Q: What does HSE06 on r2SCAN geometries give for a Zn atom (bonded to 4 O; 3.91 Å from the defect) at an O vacancy (charge +2; the missing O was bonded to 4 Zn; nearest metals Zn at 2.1 Å, Zn at 2.6 Å, Zn at 2.7 Å, Zn at 2.8 Å and Zn at 3.4 Å) in amorphous gallium-zinc oxide (1:5 Ga:Zn) (remark: such values missed their lab check; a learned potential made the glass)?
A: The QCC C_Q for Zn-67 is -8.0 MHz.

Task: estimate the LAK on r2SCAN geometries result for a Zn atom (bonded to 4 O; 2.88 Å from the defect) at an O vacancy holding two H (charge +2; as one H on metal and a hydroxyl; the missing O was bonded to 1 In and 3 Zn; nearest metals Zn at 1.9 Å, Zn at 2.0 Å, In at 2.2 Å, Zn at 2.2 Å and Zn at 2.8 Å) in amorphous indium-zinc oxide (1:2 In:Zn) (remark: such values missed their lab check; a learned potential made the glass).
Answer: QCC C_Q for Zn-67 36.4 MHz